Computed values

formula & case & functional & scissile Sc–C bond distance [Å] & Mayer bond order of the reaction's scissile Sc–C bond & scissile H–I bond distance [Å] & Mayer bond order of the reaction's scissile H–I bond & Sc–I distance (bond formed in the reaction) [Å] & Mayer bond order (MBO) of the Sc–I bond created during the reaction \\
\hline
product complex of the gas-phase protolysis ScCp3 + HI → ScCp2I + CpH & multiplicity = 1 & ωB97X-D3(BJ) & 2.94 & 0.29 & 3.14 & 0.00 & 2.77 & 0.94 \\